Computed values

An O atom (bonded to 1 Ga and 2 Zn; to 1 In, 1 Ga and 2 Zn without the defect; 2.53 Å from the defect) at interstitial H (charge +1; as a hydroxyl; nearest metals Ga at 2.4 Å, Zn at 2.5 Å, In at 2.7 Å, Ga at 2.8 Å and In at 3.1 Å) in amorphous InGaZnO4 was studied in r²SCAN (remark: such values missed their lab check; a learned potential made the glass), where its ¹⁷O quadrupole coupling constant (C_Q) equals -3.41 MHz and its asymmetry parameter of the nuclear quadrupole interaction equals 0.30.